Calculated properties

1. N on O's site in amorphous InGaZnO4 of low density (5.53 g/cm³), at an O site originally bonded to Ga at 1.86 Å, Zn at 1.96 Å, In at 2.11 Å: HSE06 (relaxed in HSE06) (remark: a learned potential made the glass; not checked against measurements, and a related check on crystals missed; one site in one model) energy of reaction of ½N$_2$ with the oxygen vacancy of charge 0 to give a filled site of charge -1 (Fermi level at the bottom of the conduction band, negative if energetically favourable) -0.03 eV, energy of reaction of ½N$_2$ with the oxygen vacancy of charge +2 to give a filled site of charge -1 (Fermi level at the bottom of the conduction band, negative if energetically favourable) -0.26 eV
2. amorphous SiO$_2$ film surface with an areal OH density of 4.1/nm², reaction O-H* + Hf(NEtMe)4 → O-Hf(NEtMe)3* + HNEtMe (Hf(NEtMe)4 = tetrakis(ethylmethylamido)hafnium) at a full inhibitor layer of acetic acid (bound by AcOH + OH* → C2H3O2* + H2O; 3.4 per nm²), 1.45 nm² cell, gas at 10 Pa: transition-state theory on optB88-vdW//r²SCAN+rVV10 (remark: not checked against measurements; from a constrained structure, not a true saddle; one patch of a glass that a learned potential made; the slab has a lower form; with estimated vibrations) activation energy of the reaction from the adsorbed state, from the local Arrhenius slope at 250 °C 0.57 eV, log10 of the rate constant from the adsorbed state in s⁻¹ at 250 °C 7.6, log10 of the reverse rate constant in s⁻¹ at 250 °C 4.8, log10 of the reactive sticking probability at 250 °C -5.8